Computed values

| formula | symmetry | method | result |
|---|---|---|---|
| BiRhSbO6 | P-31c | r2SCAN | distance between the nearest rhodium and oxygen atoms 1.99 Å; distance between the nearest antimony and oxygen atoms 2.00 Å; distance between the nearest bismuth and oxygen atoms 2.36 Å |
| Sc₄Rh₂PtSn | R-3m, rhombohedral | r2SCAN | distance between the nearest scandium and platinum atoms 2.73 Å; distance between the nearest scandium and rhodium atoms 2.81 Å; distance between the nearest scandium and tin atoms 2.93 Å |
| V₃Cr₃B₈ | Pmm2, orthorhombic | r2SCAN | NN B–B separation 1.73 Å; distance between the nearest chromium and boron atoms 2.14 Å; distance between the nearest vanadium and boron atoms 2.20 Å |
| CeOsGe₃ | I4mm, tetragonal | r2SCAN | distance between the nearest osmium and germanium atoms 2.36 Å; distance between the nearest cerium and germanium atoms 3.20 Å |
| BaSc₂Pt₉ | R-3m, rhombohedral | r2SCAN | NN Pt–Pt separation 2.59 Å; distance between the nearest scandium and platinum atoms 3.04 Å; distance between the nearest barium and platinum atoms 3.12 Å |
| Sc₄Ru₂In₅ | P2/m, monoclinic | r2SCAN | distance between the nearest scandium and ruthenium atoms 2.59 Å; distance between the nearest ruthenium and indium atoms 2.81 Å; NN In–In separation 2.98 Å |
| BaAuZn | P6₃/mmc, hexagonal | r2SCAN | distance between the nearest gold and zinc atoms 2.67 Å; distance between the nearest barium and gold atoms 3.49 Å |
| Hf₆MnP₂ | P-62m, hexagonal | r2SCAN | distance between the nearest hafnium and manganese atoms 2.57 Å; distance between the nearest hafnium and phosphorus atoms 2.75 Å |
| Rb₂GdP₂S₇ | C2, monoclinic | r2SCAN+rVV10 | distance between the nearest phosphorus and sulfur atoms 1.99 Å; distance between the nearest gadolinium and sulfur atoms 2.81 Å; distance between the nearest rubidium and sulfur atoms 3.25 Å |
| IrTe₃ | P2₁/c, monoclinic | r2SCAN+rVV10 | distance between the nearest iridium and tellurium atoms 2.58 Å |
| Ca₂AlGe | Amm2, orthorhombic | r2SCAN | distance between the nearest aluminum and germanium atoms 2.58 Å; distance between the nearest calcium and germanium atoms 3.16 Å; distance between the nearest calcium and aluminum atoms 3.20 Å |
| CsAgPuS₃ | Cmcm, orthorhombic | r2SCAN+rVV10 | distance between the nearest silver and sulfur atoms 2.47 Å; distance between the nearest plutonium and sulfur atoms 2.73 Å; distance between the nearest cesium and sulfur atoms 3.48 Å |
| ScMg2In3 | P-1 | r2SCAN | NN In–In separation 3.03 Å; distance between the nearest magnesium and indium atoms 3.07 Å; distance between the nearest scandium and indium atoms 3.07 Å |
| Nb₃Te₄Se₂ | P3m1, trigonal | r2SCAN+rVV10 | distance between the nearest niobium and selenium atoms 2.64 Å; distance between the nearest niobium and tellurium atoms 2.79 Å |
| Ba₂Pt₄Zn₃Sn | P-4m2, tetragonal | r2SCAN | distance between the nearest platinum and zinc atoms 2.59 Å; distance between the nearest platinum and tin atoms 2.66 Å; distance between the nearest barium and platinum atoms 3.37 Å |
| CrAl₈ | I4/mmm, tetragonal | r2SCAN | NN Al–Al separation 2.74 Å; distance between the nearest chromium and aluminum atoms 2.76 Å |